Computed values

crystal, space group, theory, "resistivity times mean free path, ρλ (mean over directions) [10⁻¹⁶ Ω m²]", "resistivity times mean free path, ρλ (in the basal plane) [10⁻¹⁶ Ω m²]", "resistivity times mean free path, ρλ (along c) [10⁻¹⁶ Ω m²]", Poisson's ratio (Hill average), longitudinal speed of sound in a polycrystal [km/s], transverse speed of sound in a polycrystal [km/s]
TaNbSi, P3m1, DFT (PBEsol), 12.36, 11.15, 15.76, 0.395, 4.785, 1.994